crystal	system	method	remark	result
aqueous cleavage of the Zn-O bond of Zn(OH)(H2O)2-OZn(OH)(H2O)2 (a cluster model of an oxide of In, Ga, Zn or Sn, such as IGZO or ITO) by water	hydrolyzed in pure water, 3 more waters included explicitly	r2SCAN-D4/SMD//B3LYP-D4	this method missed its lab check; the metal has fewer neighbors than in many solids, so may react far more easily than its film; the metal may hold too few waters; ωB97M-V's barriers on metals are below measured ones; forms with a further bridge, which can be much lower, were left out	Gibbs energy barrier at 25 °C (largest rise from the reactants or any minimum reached first) 36.0 kJ/mol; log10 of the Eyring rate per bond in s⁻¹ (25 °C, in pure water) 6.5
the aqueous cleavage of the Si-C bond of SiF3-CH3 (a cluster model of a low-k organosilicate) by acid hydrolysis with H3O⁺	4 further explicit waters, etchant at 1 mol/L, associative path	DLPNO-CCSD(T)/CBS//B3LYP-D4 plus ωB97M-V/SMD solvation	this method missed its lab check; probably too high, as the hydronium must stay beside the bond	Gibbs energy barrier at 25 °C (largest rise from the reactants or any minimum reached first) 183.4 kJ/mol; log10 of the Eyring rate per bond in s⁻¹ (25 °C, 1 mol/L of etchant) -19.3
water attack on a Si(OH)3-CH(SiH3)2 cluster representing SiC or SiCO with Si–C bond rupture in aqueous medium	direct mechanism in pure water, no adduct, 3 extra explicit H2O, alternative to the lowest-energy path found	LC-ωPBE-D3(BJ)/SMD//B3LYP-D4	this method missed its lab check	Gibbs energy barrier at 25 °C (largest rise from the reactants or any minimum reached first) 165.1 kJ/mol
aqueous-phase B–O hydrolysis of the borosilicate glass model B(OH)2–OSi(OH)3 with H3O⁺ as the acid	1 further explicit water, etchant at 1 mol/L, associative path	ωB97M-V/C-PCM//B3LYP-D4	this method missed its lab check; with so few waters the separated reactants lie too high, so the etchant seems too reactive	Gibbs energy barrier at 25 °C (largest rise from the reactants or any minimum reached first) 69.2 kJ/mol; log10 of the Eyring rate per bond in s⁻¹ (25 °C, 1 mol/L of etchant) 0.7
the aqueous cleavage of the Si-C bond of Si(OH)3-CH2OH (a cluster model of a low-k film, as made or after a plasma) by HF2⁻	3 further explicit waters, etchant at 1 mol/L, associative path	r2SCAN-D4/SMD//B3LYP-D4	this method missed its lab check; B3LYP-D4 and ωB97M-V disagree, so the saddle may be misplaced	Gibbs energy barrier at 25 °C (largest rise from the reactants or any minimum reached first) 121.8 kJ/mol; log10 of the Eyring rate per bond in s⁻¹ (25 °C, 1 mol/L of etchant) -8.5
the aqueous cleavage of the Si-N bond of Si(CH3)(NH2)2-NHSiH3 (a cluster model of SiCN) by water (helped by H3PO4)	3 further explicit waters, etchant at 1 mol/L, associative path	r2SCAN-D4/SMD//B3LYP-D4	this method missed its lab check; probably overstates the barrier, as another protonated group would leave first; ωB97M-V's Si-N barriers are far below those from measured etch rates	Gibbs energy barrier at 25 °C (largest rise from the reactants or any minimum reached first) 37.3 kJ/mol; log10 of the Eyring rate per bond in s⁻¹ (25 °C, 1 mol/L of etchant) 6.3
F⁻-induced Si–Si bond scission in the silicon model cluster Si(SiH3)2(OH)–SiH3 in water	3 added explicit waters, c(etchant) = 1 mol/L, associative path instead of the lowest path located	DLPNO-CCSD(T)/CBS//B3LYP-D4 plus ωB97M-V/SMD solvation	this method missed its lab check; rough, as a constrained structure stands in for a saddle	Gibbs energy barrier at 25 °C (largest rise from the reactants or any minimum reached first) 87.0 kJ/mol
Ge–H cleavage of GeH2(GeH3)-H by OH⁻ (germanium cluster model, aqueous)	3 extra explicit H2O, [etchant] = 1 M, direct route, no adduct	DLPNO-CCSD(T)/CBS//B3LYP-D4 plus ωB97M-V/SMD solvation	this method missed its lab check; rough, as its top isn't a saddle; ωB97M-V's barriers for Ge and SiGe are far above those from measured etch rates	Gibbs energy barrier at 25 °C (largest rise from the reactants or any minimum reached first) 138.6 kJ/mol; log10 of the Eyring rate per bond in s⁻¹ (25 °C, 1 mol/L of etchant) -11.5
hydrolysis of the Ge-Ge bond in GeH2(GeH3)-GeH3 (a cluster model of germanium) in aqueous solution	direct mechanism in pure water, no adduct, 3 extra explicit H2O, alternative to the lowest-energy path found	LC-ωPBE-D3(BJ)/SMD//B3LYP-D4	this method missed its lab check; the vibrations don't confirm a saddle; ωB97M-V's barriers for Ge and SiGe are far above those from measured etch rates	Gibbs energy barrier at 25 °C (largest rise from the reactants or any minimum reached first) 185.1 kJ/mol
the aqueous cleavage of the Si-H bond of Si(SiH3)2F-H (a cluster model of silicon) by OH⁻	3 further explicit waters, etchant at 1 mol/L, associative path	ωB97M-V/SMD//B3LYP-D4	this method missed its lab check	Gibbs energy barrier at 25 °C (largest rise from the reactants or any minimum reached first) 52.7 kJ/mol; log10 of the Eyring rate per bond in s⁻¹ (25 °C, 1 mol/L of etchant) 3.6
aqueous cleavage of the Si-Si bond of Si(SiH3)(PH2)(OH)-SiH3 (a cluster model of silicon with phosphorus) by water	+3 explicit H2O, pure H2O, associative	r2SCAN-D4/SMD//B3LYP-D4	this method missed its lab check	Gibbs energy barrier at 25 °C (largest rise from the reactants or any minimum reached first) 104.0 kJ/mol; log10 of the Eyring rate per bond in s⁻¹ (25 °C, in pure water) -5.4
borosilicate glass Si-O scission by HF2⁻ (aqueous, cluster model Si(OH)3-OB(OH)2)	3 added explicit waters, c(etchant) = 1 mol/L, associative path instead of the lowest path located	PBE0-D3(BJ)/SMD//B3LYP-D4	this method missed its lab check	Gibbs energy barrier at 25 °C (largest rise from the reactants or any minimum reached first) 36.6 kJ/mol